Computed values

* HoVO<sub>3</sub> [P2<sub>1</sub>/c, no. 14]: r2SCAN+U shifted to the HSE06 gap (remark: 4f levels left out) direct-transition absorption onset at α = 1 × 10⁴ cm⁻¹ 3.00 eV, theoretical energy difference ΔE (absorption onset minus band gap) 0.21 eV, direct-transition absorption onset at α = 10 × 10⁴ cm⁻¹ 3.09 eV, coefficient of direct absorption for 589 nm light 0.00 per μm, ideal solar cell efficiency for a 0.5 μm thick absorber with direct absorption only 4.1 %
* pyrite-type SnO<sub>2</sub>, interstitial tin, at the chemical potential limit most favorable to the defect: r2SCAN with HSE06 band edges defect formation energy at the valence band maximum (q = +3) -2.86 eV, defect formation energy at the valence band maximum (q = +2) -0.87 eV
* ScTi2Fe9 [R-3m]: r2SCAN + SOC titanium orbital moment m<sub>orb</sub> for S ∥ c -0.020 Bohr magnetons, m<sub>L</sub>(Ti) with spins along the a direction -0.018 Bohr magnetons
* AgPO<sub>3</sub> [P2<sub>1</sub>/c, no. 14], europium substituting for silver: r2SCAN with HSE06 band edges (remark: further charges may be stable) (+/0) CTL below the CBM 0.13 eV
* CrON [C2/m, no. 12]: r2SCAN meta-GGA energy offset ΔE to the next same-spin valence band 0.76 eV
* NaPb<sub>2</sub>IO<sub>6</sub> [P2<sub>1</sub>/c, no. 14]: r2SCAN meta-GGA rms displacement of Na along the a axis at 298 K 0.103 Å, r.m.s. amplitude of vibration of sodium parallel to the b axis at 298 K 0.111 Å, rms vibrational amplitude of sodium in the c direction at 298 K 0.109 Å, rms displacement of Pb along the a axis at 298 K 0.117 Å, r.m.s. amplitude of vibration of lead parallel to the b axis at 298 K 0.115 Å, rms vibrational amplitude of lead in the c direction at 298 K 0.112 Å
* tetragonal BaTiO<sub>3</sub> (110)/tetragonal Ga<sub>2</sub>AsP (100) [zincblende (110)] stack: r2SCAN+rVV10 interface dipole Δ -1.65 eV
* I41md NbP(001) on I-4 BPO4(100): r2SCAN+rVV10 (remark: this method failed a lab check: work of separation) separation work 0.21 J m⁻²
* TiICl<sub>3</sub> [P2<sub>1</sub>/m, no. 11]: r2SCAN+rVV10 shifted to the HSE06 gap direct-transition absorption onset at α = 10 × 10⁴ cm⁻¹ 3.49 eV
* Ca<sub>2</sub>AuBi [P4/mmm, no. 123]: r2SCAN+rVV10 magnitude of e²qQ/h at the Au site 227 MHz, Au NQR frequency ν<sub>NQR</sub> (highest line) 113 MHz
* BaSn2O3 [C2/c]: r2SCAN + SOC intrinsic thermopower at 600 K with a scattering rate proportional to the density of states 27 uV/K
* SrHgAl<sub>2</sub>Br<sub>8</sub> [R-3, no. 148]: r2SCAN+rVV10 electric field gradient V<sub>zz</sub> at Hg 1.03 ×10²¹ V/m², asymmetry parameter η of the Hg EFG tensor 0.00
* CaIrGa<sub>4</sub> [Cmcm, no. 63], 193Ir Mössbauer spectroscopy: r2SCAN meta-GGA Ir quadrupole splitting 1.95 mm/s, electric field gradient V<sub>zz</sub> at Ir 11.5 ×10²¹ V/m², asymmetry parameter η of the Ir EFG tensor 0.78
* UFe5Si3 [P4/mmm]: r2SCAN meta-GGA theoretical E<sub>g</sub>^SOC 0.00 eV
* NiCu<sub>2</sub>Au<sub>2</sub> [C2/m, no. 12]: r2SCAN meta-GGA electric field gradient V<sub>zz</sub> at Au -2.41 ×10²¹ V/m², asymmetry parameter η of the Au EFG tensor 0.27, magnitude of e²qQ/h at the Au site 31.9 MHz, Au NQR frequency ν<sub>NQR</sub> (highest line) 16.1 MHz
* gamma-orthorhombic B, holes in the valence band: HSE06 + SOC 600 K Seebeck coefficient when doped to 1e+18 carriers per cubic centimeter 668 uV/K, 600 K Seebeck coefficient when doped to 1e+19 carriers per cubic centimeter 470 uV/K, 600 K Seebeck coefficient when doped to 1e+20 carriers per cubic centimeter 276 uV/K, 600 K Seebeck coefficient when doped to 1e+21 carriers per cubic centimeter 121 uV/K
* Ba<sub>8</sub>PtAgAu<sub>2</sub> [P2/m, no. 10]: r2SCAN meta-GGA magnitude of e²qQ/h at the Au site 64.3 MHz, Au NQR frequency ν<sub>NQR</sub> (highest line) 36.2 MHz
* Y3Mg2RhIr2Zn [Amm2]: r2SCAN meta-GGA electric field gradient V<sub>zz</sub> at Ir 15.4 ×10²¹ V/m², asymmetry parameter η of the Ir EFG tensor 0.47, magnitude of e²qQ/h at the Ir site 305 MHz, Ir NQR frequency ν<sub>NQR</sub> (highest line) 158 MHz
* Na2CrF8 [C2/m]: r2SCAN meta-GGA separation of the valence-band edges of the two spin channels 0.73 eV
* MnCoRh<sub>4</sub>Ga<sub>2</sub> [P4/mmm, no. 123]: r2SCAN meta-GGA Mn 3d partial density of states at the Fermi level per eV per Mn atom 0.16, Co 3d partial density of states at the Fermi level per eV per Co atom 0.55, Rh 4d partial density of states at the Fermi level per eV per Rh atom 0.26, Ga 4s partial density of states at the Fermi level per eV per Ga atom 0.017, Ga 4p partial density of states at the Fermi level per eV per Ga atom 0.096
* non-crystalline N<sub>57.14</sub>Si<sub>42.86</sub>, osmium substituting for silicon, averaged over sites: HSE06 hybrid DFT (remark: this method failed its lab check in oxides; a learned potential made the glass) (0/2-) CTL above the VBM 2.56 eV, (0/2-) CTL below the CBM 1.65 eV
* IrMoSe<sub>4</sub> [P1, no. 1]: r2SCAN+rVV10 24 component of the elastic stiffness tensor in Voigt notation 3.4 GPa, 25 component of the elastic stiffness tensor in Voigt notation 0.5 GPa, 26 component of the elastic stiffness tensor in Voigt notation 0.2 GPa, 34 component of the elastic stiffness tensor in Voigt notation 28.2 GPa, 35 component of the elastic stiffness tensor in Voigt notation -0.1 GPa, 36 component of the elastic stiffness tensor in Voigt notation -1.9 GPa
* TlVO<sub>2</sub>(SO<sub>4</sub>)·3H<sub>2</sub>O [P2<sub>1</sub>, no. 4]: r2SCAN meta-GGA √⟨u²⟩ per Cartesian component for Tl at 0 K 0.046 Å, √⟨u²⟩ per Cartesian component for V at 0 K 0.044 Å, √⟨u²⟩ per Cartesian component for H at 0 K 0.142 Å, √⟨u²⟩ per Cartesian component for S at 0 K 0.045 Å, √⟨u²⟩ per Cartesian component for O at 0 K 0.069 Å
* CoPt<sub>5</sub> [C2/m, no. 12]: r2SCAN meta-GGA average net Bader charge per Co atom 0.73 e, average net Bader charge per Pt atom -0.15 e
* CaIr<sub>2</sub>Ga<sub>5</sub> [Immm, no. 71], 193Ir Mössbauer spectroscopy: r2SCAN meta-GGA Ir quadrupole splitting 2.99 mm/s, electric field gradient V<sub>zz</sub> at Ir 17.5 ×10²¹ V/m², asymmetry parameter η of the Ir EFG tensor 0.82
* LiYMo3O8 [P3m1]: r2SCAN+U √⟨u²⟩ per Cartesian component for Li at 0 K 0.076 Å, √⟨u²⟩ per Cartesian component for Y at 0 K 0.038 Å, √⟨u²⟩ per Cartesian component for Mo at 0 K 0.034 Å, √⟨u²⟩ per Cartesian component for O at 0 K 0.055 Å
* SrAuF<sub>6</sub> [P-1, no. 2]: r2SCAN meta-GGA magnitude of e²qQ/h at the Au site 296 MHz, Au NQR frequency ν<sub>NQR</sub> (highest line) 149 MHz
* TlAgFeCl<sub>5</sub> [C2/c, no. 15]: r2SCAN+U+rVV10 shifted to the HSE06 gap direct-transition absorption onset at α = 10 × 10⁴ cm⁻¹ 2.03 eV
* Cs<sub>2</sub>NbAt<sub>2</sub>Br<sub>4</sub> [I4/mmm, no. 139]: r2SCAN+rVV10 magnetic polarization J 0.034 T
* RbZn2F6 [P-31m]: HSE06 hybrid DFT maximum absolute site-projected moment within F spheres 0.20 Bohr magnetons, maximum absolute site-projected moment within Zn spheres 0.14 Bohr magnetons
* Ba<sub>2</sub>MgAsP [Cmc2<sub>1</sub>, no. 36]: HSE06 + SOC ratio of electrical conductivity to relaxation time at 600 K without doping 6.8e-06 ×10¹⁸ per Ω m s
* zinc-blende BeTe, manganese substituting for beryllium, at the chemical potential limit most favorable to the defect: r2SCAN with HSE06 band edges defect formation energy at the valence band maximum (q = +1) 0.68 eV, defect formation energy at the valence band maximum (q = 0) 0.60 eV